Computed values

1. InGaZnO4 with an amorphous structure, Ga atom (bonded to 4 O; 2.60 Å from the defect) at interstitial H (charge -1; as a hydroxyl; nearest metals Zn at 2.2 Å, Ga at 2.4 Å, Ga at 2.6 Å, In at 2.7 Å and Ga at 3.1 Å): r2SCAN (remark: not checked against measurements; a learned potential made the glass; the structure isn't a minimum in HSE06; metals trap two of the electrons, and in HSE06 such forms are almost never as stable as charge +1; includes a lasting rearrangement of the glass; without the cell's charged background, about 0.2 eV higher per unit of positive charge; with the core hole its sign may differ) initial-state Ga 1s binding-energy shift (relative to its element's mean in the defect-free film) -0.09 eV, initial-state Ga 1s binding-energy shift (relative to the same atom without the defect) -0.11 eV